DFT results

## AgFeO<sub>2</sub>, (001)-oriented film, approximately 10 Å thick, indexed in the ordered unit cell, with Na on the outermost Ag sites
HISS results
remark: doubtful: the run may have ended in a false, metastable or unconverged electronic or spin state
net moment: 0.5 μB/atom

## NiPt<sub>3</sub>Pd<sub>8</sub>Tl<sub>4</sub> [I4/mmm]
r2SCAN results
net moment: 0.1 μB/atom

## Ba<sub>2</sub>SrMnO<sub>6</sub> [Fm-3m]
r2SCAN results
net moment: 0.1 μB/atom

## Zr2VTe6 [C2/m]
r²SCAN+D3(BJ) results
net moment: 0.2 μB/atom

## ErAu<sub>2</sub>In [Fm-3m]
PBEsol+SOC results
net moment: 0.6 μB/atom

## Co<sub>3</sub>Si(100) surface [Pmmn], d<sub>slab</sub> = 4.0 Å
LDA results
net moment: 1.0 μB/atom

## Y<sub>3</sub>Co<sub>2</sub>Ni(110) surface [P4/mmm], d<sub>slab</sub> = 7.0 Å
PBEsol results
net moment: 0.1 μB/atom

## La4MoSeS2Te8 [Cm]
HSE06+D3(BJ) results
net moment: 0.1 μB/atom

## alpha-Sr2VO4 [I4/mmm], (100) surface, 7.6 Å film
HSE06 results
net moment: 0.1 μB/atom

## Fe<sub>4</sub>Zn<sub>3</sub> [I4/mmm]
PBEsol results
net moment: 1.1 μB/atom

## Li<sub>3</sub>CoO [R-3m]
r2SCAN results
net moment: 0.4 μB/atom

## Nb<sub>5</sub>WMn<sub>4</sub>(110) surface [P4/mmm], d<sub>slab</sub> = 8.7 Å
optB88-vdW results
net moment: 0.4 μB/atom